Calculated properties

Q: What does DFT (r2SCAN) give for MgY2N (P63/mmc)?
A: The unit cell dimension a is 3.492 Å and the lattice parameter c is 16.80 Å.

Q: What does SCAN+rVV10 give for PdNiCo₃Fe₅ (Cm)?
A: The magnetic moment per atom is 2.17 μ_B/atom.

Q: What does hybrid DFT (HSE06) give for Ni substituting for Al (NiAl) in Al₂Ta₃C (P4₁32) (1 in 16)?
A: The calculated E_LUMO − E_HOMO is 0.000 eV.

Task: estimate the r²SCAN+rVV10 result for In substituting for Cd (site 2 of 6) in Cd3ZnS3Te (P1) (1 in 12) (remark: doubtful: it includes the strain energy of another functional's geometry).
Answer: energy of substitution 1.04 eV